Calculations on wurtzite-type AlN ((0001) film at +2% biaxial strain, uniform polarization reversal through the layered hexagonal structure) with DFT-PBEsol yield a spontaneous polarization (half the charge switched along c) of 124.0 μC/cm².